[TM] Al₅InN₄Sb₂ (space group R3): computed band gap = 0.00 eV
[M05] Mg₂SSe (space group P4̄m2), +1.5% biaxial strain in the (100) plane, other dimensions held: computed band gap = 5.13 eV
[HSE] magnesium selenide (space group P3m1): computed band gap = 3.63 eV [lab value: MgSe (zinc blende, F-43m): band gap = 4.05 eV (300 K)]
[LDA] SrBiO3 (space group R-3): computed band gap = 0.79 eV
[mBEEF] c-boron phosphide, +4.5% shear strain between [110] and [001]: computed band gap = 1.28 eV [lab value: unstrained BP (zinc blende, F-43m): band gap = 2.0 eV]
[LDA] SnTaBa₂O₆ (space group P4/mmm): computed band gap = 0.00 eV
[r²SCAN] NbTlNa₂O₄ (space group I4̄2m): computed band gap = 3.87 eV
[evGW@r2SCAN] Al₂SeS (space group P2/m): computed band gap = 3.05 eV
[DD-r2SCANH+SOC] AlGaB₃N₅ (space group R3m), at 10 GPa: computed band gap = 4.29 eV
[HSE] HgCu₂GeSSe₃ (space group Cm): computed band gap = 0.67 eV
[GGA-PBEsol] LaAlF6 (space group Fm-3m) (remark: doubtful: two programs disagree under PBEsol): computed band gap = 6.78 eV
[LDA (VWN)] Au₅YAs (space group P4/mmm), on the lattice of YPt5As: computed band gap = 0.00 eV
[HSE] RhRu₂ScB₂ (space group Cmmm): computed band gap = 0.00 eV
[WC] GaIrRuCa₂Si (space group Pmm2), +6.75% shear strain between [010] and [100]: computed band gap = 0.00 eV
[MGGAC] IrAgS₂ (space group R3̄m), on the lattice of AuIrS2: computed band gap = 1.63 eV
[GGA-PBEsol] Pd₃Cs₂Se₄ (space group Fmmm): computed band gap = 1.00 eV